DFT (PBEsol) gives La2RuRhGe2 [P-4m2] a c33 of 99.18 GPa, a c44 of 21.74 GPa, a direction-averaged Drude plasma frequency of 2.662 eV, an in-plane Drude plasma frequency of 2.466 eV, a Drude plasma frequency for light polarized along c of 3.015 eV and a ρ0λ averaged over transport directions of 23.92 10⁻¹⁶ Ω m².
HSE06 hybrid DFT gives Sc2Co3Ir [R-3m] a c33 of 298.7 GPa, a c44 of 72.03 GPa, an isotropic Poisson ratio (VRH) of 0.334, a longitudinal wave velocity of the polycrystalline aggregate of 5.586 km s⁻¹, a S-wave velocity of the polycrystalline material of 2.787 km s⁻¹ and a θD^el of 388.6 K.
DFT (PBEsol) gives Pt2AuCu5 [I4/mmm, #139] a c33 of 220.3 GPa, a c44 of 92.05 GPa, an isotropic Poisson ratio (VRH) of 0.358, a longitudinal wave velocity of the polycrystalline aggregate of 4.425 km s⁻¹, a S-wave velocity of the polycrystalline material of 2.083 km s⁻¹ and a θD^el of 296.2 K.
rVV10 predicts that TiPtS3Te [P3m1, #156] has a c33 of 42.69 GPa, a c44 of 13.78 GPa and an isotropic Poisson ratio (VRH) of 0.283.
DFT (PBEsol) gives La5NaS8 [I-4] a c33 of 137.7 GPa, a c44 of 34.82 GPa, an isotropic Poisson ratio (VRH) of 0.275, a longitudinal wave velocity of the polycrystalline aggregate of 4.963 km s⁻¹, a S-wave velocity of the polycrystalline material of 2.763 km s⁻¹ and a θD^el of 322.9 K.
HSE06 hybrid DFT gives AgCuF6 [P312, #149] a c33 of 136.2 GPa, a c44 of 65.19 GPa, a largest atomic spin magnetic moment of 1.250 μ_B, an isotropic Poisson ratio (VRH) of 0.267, a longitudinal wave velocity of the polycrystalline aggregate of 5.106 km s⁻¹ and a S-wave velocity of the polycrystalline material of 2.877 km s⁻¹.
DFT (PBEsol) gives MoSi3C4 [P3m1] a c33 of 511.8 GPa, a c44 of 108.4 GPa, an isotropic Poisson ratio (VRH) of 0.238, a longitudinal wave velocity of the polycrystalline aggregate of 9.767 km s⁻¹, a S-wave velocity of the polycrystalline material of 5.724 km s⁻¹ and a θD^el of 852.1 K.
HSE06 hybrid DFT predicts that Y4Pt3Pd [P4/mmm, #123] has a c33 of 148.1 GPa, a c44 of 36.16 GPa, an isotropic Poisson ratio (VRH) of 0.348, a longitudinal wave velocity of the polycrystalline aggregate of 3.954 km s⁻¹, a S-wave velocity of the polycrystalline material of 1.907 km s⁻¹ and a θD^el of 230.6 K.
HSE06 hybrid DFT gives HfMo2SiC4 [P3m1, #156] a c33 of 322.0 GPa, a c44 of 68.27 GPa, an isotropic Poisson ratio (VRH) of 0.338, a longitudinal wave velocity of the polycrystalline aggregate of 6.547 km s⁻¹, a S-wave velocity of the polycrystalline material of 3.237 km s⁻¹ and a θD^el of 464.4 K.
r2SCAN meta-GGA gives chalcopyrite MgSiSb2 a c33 of 60.49 GPa, a c44 of 32.09 GPa, an isotropic Poisson ratio (VRH) of 0.297, a longitudinal wave velocity of the polycrystalline aggregate of 4.423 km s⁻¹, a S-wave velocity of the polycrystalline material of 2.377 km s⁻¹ and a θD^el of 253.5 K.
WC predicts that Li3F2Cl [P-3m1, #164] has a c33 of 89.39 GPa, a c44 of 27.20 GPa, an isotropic Poisson ratio (VRH) of 0.301, a longitudinal wave velocity of the polycrystalline aggregate of 5.681 km s⁻¹, a S-wave velocity of the polycrystalline material of 3.032 km s⁻¹ and a θD^el of 454.0 K.
HSE06 hybrid DFT predicts that BaAgSn [P63/mmc, #194] has a c33 of 44.66 GPa, a c44 of 17.52 GPa, an isotropic Poisson ratio (VRH) of 0.357, a longitudinal wave velocity of the polycrystalline aggregate of 2.932 km s⁻¹, a S-wave velocity of the polycrystalline material of 1.381 km s⁻¹ and a θD^el of 143.6 K.
optB88-vdW predicts that LaHI2 [P63/mmc] has a c33 of 30.30 GPa, a c44 of 7.76 GPa and an isotropic Poisson ratio (VRH) of 0.250.
rVV10 gives Re2S2SeTe [P3m1, #156] a c33 of 58.01 GPa, a c44 of 8.13 GPa and an isotropic Poisson ratio (VRH) of 0.300.
DFT (PBEsol) predicts that BeAg2SnS4 [I-42m, #121] has a c33 of 105.0 GPa, a c44 of 28.59 GPa, an isotropic Poisson ratio (VRH) of 0.356, a longitudinal wave velocity of the polycrystalline aggregate of 4.574 km s⁻¹, a S-wave velocity of the polycrystalline material of 2.161 km s⁻¹ and a θD^el of 264.6 K.
DFT (PBEsol) predicts that Sc3GaAlN5 [I4mm, #107] has a c33 of 379.0 GPa, a c44 of 170.2 GPa, an isotropic Poisson ratio (VRH) of 0.207, a longitudinal wave velocity of the polycrystalline aggregate of 9.366 km s⁻¹, a S-wave velocity of the polycrystalline material of 5.695 km s⁻¹ and a θD^el of 858.8 K.
rVV10 predicts that MoTaS2Se2 [P-6m2, #187] has a c33 of 57.37 GPa, a c44 of 9.73 GPa and an isotropic Poisson ratio (VRH) of 0.272.
HSE06 hybrid DFT predicts that CaNiAgSi2 [I-4m2, #119] has a c33 of 167.3 GPa, a c44 of 49.62 GPa, an isotropic Poisson ratio (VRH) of 0.307, a longitudinal wave velocity of the polycrystalline aggregate of 5.542 km s⁻¹, a S-wave velocity of the polycrystalline material of 2.922 km s⁻¹ and a θD^el of 377.3 K.
DFT (PBEsol) predicts that Sr2CaLaIr [P4/mmm, #123] has a c33 of 97.95 GPa, a c44 of 15.78 GPa, a direction-averaged Drude plasma frequency of 2.862 eV, an in-plane Drude plasma frequency of 2.925 eV, a Drude plasma frequency for light polarized along c of 2.732 eV and a ρ0λ averaged over transport directions of 25.43 10⁻¹⁶ Ω m².
DFT (PBEsol) predicts that lithium hexafluorotitanate [P-31m, #162] has a c33 of 128.7 GPa, a c44 of 42.75 GPa, an isotropic Poisson ratio (VRH) of 0.237, a longitudinal wave velocity of the polycrystalline aggregate of 5.974 km s⁻¹, a S-wave velocity of the polycrystalline material of 3.509 km s⁻¹ and a θD^el of 534.4 K.
DFT (PBEsol) predicts that TiRu4Zn2Ge [P4/mmm] has a c33 of 324.2 GPa, a c44 of 124.6 GPa, an isotropic Poisson ratio (VRH) of 0.309, a longitudinal wave velocity of the polycrystalline aggregate of 5.979 km s⁻¹, a S-wave velocity of the polycrystalline material of 3.142 km s⁻¹ and a θD^el of 440.3 K.
HSE06 hybrid DFT gives LaScNi4In2 [P-6m2, #187] a c33 of 122.0 GPa, a c44 of 26.84 GPa, an isotropic Poisson ratio (VRH) of 0.351, a longitudinal wave velocity of the polycrystalline aggregate of 4.178 km s⁻¹, a S-wave velocity of the polycrystalline material of 2.000 km s⁻¹ and a θD^el of 256.4 K.
HSE06 hybrid DFT predicts that Sc2N [P63mc, #186] has a c33 of 212.0 GPa, a c44 of 37.40 GPa, an isotropic Poisson ratio (VRH) of 0.266, a longitudinal wave velocity of the polycrystalline aggregate of 7.312 km s⁻¹, a S-wave velocity of the polycrystalline material of 4.126 km s⁻¹ and a θD^el of 542.8 K.
HSE06 hybrid DFT predicts that Zr4TiIn [P4/mmm, #123] has a c33 of 161.0 GPa, a c44 of 53.93 GPa, an isotropic Poisson ratio (VRH) of 0.286, a longitudinal wave velocity of the polycrystalline aggregate of 4.918 km s⁻¹, a S-wave velocity of the polycrystalline material of 2.691 km s⁻¹ and a θD^el of 318.6 K.
N12 predicts that CsRbK2OI2 [I4mm, #107] has a c33 of 13.30 GPa, a c44 of 1.31 GPa and an isotropic Poisson ratio (VRH) of 0.307.
DFT (PBEsol) predicts that SrIn2P2 [R-3m] has a c33 of 103.3 GPa, a c44 of 33.02 GPa, an isotropic Poisson ratio (VRH) of 0.240, a longitudinal wave velocity of the polycrystalline aggregate of 4.594 km s⁻¹, a S-wave velocity of the polycrystalline material of 2.686 km s⁻¹ and a θD^el of 300.4 K.
HSE06 hybrid DFT predicts that Y2IrPdC [P4/mmm, #123] has a c33 of 512.8 GPa, a c44 of 32.38 GPa, an isotropic Poisson ratio (VRH) of 0.291, a longitudinal wave velocity of the polycrystalline aggregate of 4.963 km s⁻¹, a S-wave velocity of the polycrystalline material of 2.692 km s⁻¹ and a θD^el of 336.1 K.
DFT (PBEsol) gives Ti2CrH2 [I4/mmm, #139] a c33 of 192.9 GPa, a c44 of 56.01 GPa, an isotropic Poisson ratio (VRH) of 0.352, a longitudinal wave velocity of the polycrystalline aggregate of 6.783 km s⁻¹, a S-wave velocity of the polycrystalline material of 3.244 km s⁻¹ and a θD^el of 510.5 K.
CAM-B3LYP gives CsRb2AsF6 [R3, #146] a c33 of 23.56 GPa, a c44 of 9.11 GPa, an isotropic Poisson ratio (VRH) of 0.372, a longitudinal wave velocity of the polycrystalline aggregate of 2.703 km s⁻¹, a S-wave velocity of the polycrystalline material of 1.220 km s⁻¹ and a θD^el of 148.0 K.
DFT (PBEsol) gives NbTi2Ru3 [P4/mmm] a c33 of 375.9 GPa, a c44 of 90.39 GPa, an isotropic Poisson ratio (VRH) of 0.322, a longitudinal wave velocity of the polycrystalline aggregate of 6.313 km s⁻¹, a S-wave velocity of the polycrystalline material of 3.235 km s⁻¹ and a θD^el of 441.8 K.
DFT (PBEsol) gives TaNiSi4 [R-3m, #166] a c33 of 336.1 GPa, a c44 of 100.8 GPa, an isotropic Poisson ratio (VRH) of 0.303, a longitudinal wave velocity of the polycrystalline aggregate of 6.250 km s⁻¹, a S-wave velocity of the polycrystalline material of 3.320 km s⁻¹ and a θD^el of 451.5 K.
HSE06 hybrid DFT predicts that SrNiBr6 [R-3m, #166] (remark: doubtful: it relaxed to a cell whose proportions differ from the given one's by over 8%) has a c33 of 48.52 GPa, a c44 of 3.52 GPa, an isotropic Poisson ratio (VRH) of 0.276, a longitudinal wave velocity of the polycrystalline aggregate of 1.570 km s⁻¹, a S-wave velocity of the polycrystalline material of 0.873 km s⁻¹ and a θD^el of 88.73 K.